R-3m B(10-11) on P63/mmc WSe2(0001); r²SCAN+rVV10 with HSE06 band edges; VBM of B relative to WSe2: 0.0479 eV; CBM of B relative to WSe2: 0.685 eV
β-In0.25Ga1.75O3/β-In0.5Ga1.5O3 interface on β-Al0.75In0.5Ga0.75O3(001); a dielectric-dependent hybrid + SOC; CBM of β-In0.5Ga1.5O3 relative to β-In0.25Ga1.75O3: -0.124 eV; calculated E_g(β-In0.25Ga1.75O3): 4.74 eV; calculated E_g(β-In0.5Ga1.5O3): 4.56 eV